Simulation summary

Task: estimate the evGW@r2SCAN result for wolframite-type TaScO4 (uniaxial strain ∥ [010]: -2%).
Answer: calculated E_gap 6.80 eV